| Compound | System | Theory | Remark | Energy of the segregated solute minus that of the solute on a substitutional site in bulk CoSi2 [eV] |
|---|---|---|---|---|
| CoSi2 (fluorite, C1), Σ11 (113)[1-10] symmetric tilt GB, Al on Si site | Si-site substitution at the loosest site, GB area per solute 0.94 nm² | r²SCAN | not checked against measurements | -0.53 |